Calculated properties

| formula | symmetry | system | functional | result |
|---|---|---|---|---|
| RuPSe | P2_1/c | - | HSE06, with r2SCAN's spin-orbit correction | computed photodiode band gap 0.82 eV |
| ScY2Te4 | C2/m | - | r2SCAN | V/N 32.2 Å³ per atom |
| In5Au3Pr2 | Cmc2_1 | - | r2SCAN | lowest principal resistivity ρ_min at 300 K (phonon scattering only) 38.28 μΩ-cm |
| Y6WO12 | R-3 | (21-31) surface | r2SCAN | specific surface energy 1.04 J/m^2 |
| ZnCa2Te2S | Cmc2_1 | - | Boltzmann equation in r2SCAN | coherence fraction κC/(κP + κC) at 300 K from r2SCAN BTE calculations 4.59 %; ratio of the largest to the smallest principal lattice thermal conductivity at 300 K calculated with r2SCAN 1.73; average frequency-normalised phonon broadening at 300 K at the r2SCAN level 2.4 % |
| Ag2CaTe2 | P-3m1 | - | r2SCAN's bands fitted to HSE06's (with spin-orbit coupling) | HSE06+SOC band gap of the bands used 1.52 eV |
| La2ReO5 | I4/m | - | G0W0 with spin-orbit coupling | computed E_gap 2.30 eV |
| Ag2Pt | P-3m1 | - | r2SCAN | heat of formation -0.06 eV atom⁻¹ |